Compound, Method, Shortest W_ads–W_surf distance [Å], Nearest surface W distance from adsorbate F [Å], Nearest surface W distance from adsorbate O [Å], Longest tungsten-fluorine bond length in the adsorbate [Å], W-O bond length of the adsorbed species [Å]
WOF3 adsorbed on W(110), rev-vdW-DF2, 2.57, 2.23, 1.97, 2.02, 1.86